MnFePd2Ni4 in P4/mmm, Cu_Pd center (next to 4 Fe and 8 Ni), 12.5% Cu doping, +0.5% biaxial strain in the (001) plane
functional: DFT-PBEsol
average DOS within approximately ±0.4 eV of the Fermi level: 0.815 states/eV per atom
net spin magnetic moment per cell: 37.64 μ_B
maximum atom-resolved spin moment: 3.474 μ_B

Ti8Nb in I4/mmm, (110) facet, 6.1 Å thick film
functional: DFT-HSE06
E_vac − EF: 3.9 eV

AgCuS6 in C2/m, 2D form, 2L
functional: TM
E_vac − EF: 5.0 eV

InGa2N2As in P3m1, (11-20) facet, 5.3 Å thick film
functional: optB88-vdW
calculated bandgap energy: 0.4 eV